According to r2SCAN, an In atom (bonded to 6 O at 2.08 to 2.36 Å) in amorphous InGaZnO4 (cooled at 270 K/ps) (defect-free, quenched sample 7) (remark: such values missed their lab check, which had only other elements; a learned potential made the glass; the sign means little, as η is near 1) has an indium-115 quadrupolar coupling C_Q of 185 MHz and an asymmetry ηQ of the quadrupole coupling tensor of 0.94.